Simulation summary

PET-OMAD-S (machine-learned potential) predicts that Ru₃NbTaTi in Amm2 ((010)-plane biaxial strain: -3.6%) has a V/N of 14.5 Å³/atom.

GFN1-xTB (tight binding) gives Al₃PAs₂ in Cm a V/N of 21.5 Å³/atom.